Calculated properties

PtRh2Ir (I-4m2) by r²SCAN => calculated density 17.34 g/cc, mean nearest-neighbor separation 2.717 angstrom, cell length a 3.842 angstrom, c-axis length 7.695 angstrom, average nearest-neighbor distance at the 12-coordinate Ir site 2.718 angstrom
VZr2CN2 (Cm) by PBEsol => calculated density 6.735 g/cc, mean nearest-neighbor separation 2.140 angstrom, cell length a 7.693 angstrom, lattice parameter b 3.049 angstrom, c-axis length 5.938 angstrom, conventional unit-cell parameter β 104.6 degrees